DFT results

[r²SCAN+rVV10] Fm-3m TiC(100) on Pnma YCuS2(100) (remark: this method failed a lab check: work of separation): interfacial work of separation = 0.612 J m-2
[r²SCAN+rVV10] L12 NbRh₃ (110)/monoclinic Cu₂GeSe₃ (010) (remark: this method failed a lab check: work of separation): interfacial work of separation = 3.45 J m-2
[r²SCAN+rVV10] cubic ZnTe (110)/zircon-type ZrSiO₄ (100): interfacial work of separation = 0.655 J m-2, shortest interfacial contact distance = 2.07 Å, interface dipole potential step ΔV = 0.0918 eV
[r²SCAN+rVV10] face-centered cubic Ag (100)/orthorhombic AgCuS (110), lattice match 3 (remark: this method failed a lab check: work of separation): interfacial work of separation = 1.35 J m-2
[r²SCAN+rVV10] cubic LaPd₃ (100)/skutterudite IrAs₃ (100) (remark: this method failed a lab check: work of separation): interfacial work of separation = 3.04 J m-2
[r²SCAN+rVV10] hexagonal Nb₄AlC₃ (0001)/cubic TaN (100): interfacial work of separation = 3.33 J m-2, shortest interfacial contact distance = 2.07 Å, ΔΦ (film relative to the substrate) = 1.48 eV
[r²SCAN+rVV10] double perovskite Ca₃WO₆ (010)/tetragonal SnO₂ (100), lattice match 2: interfacial work of separation = 2.14 J m-2, shortest interfacial contact distance = 2.01 Å, interface dipole potential step ΔV = -2.38 eV
[r²SCAN+rVV10] cubic ZnS (110)/orthorhombic Cs₂S₃ (010), lattice match 2: interfacial work of separation = 0.528 J m-2, shortest interfacial contact distance = 2.32 Å, interface dipole potential step ΔV = 2.34 eV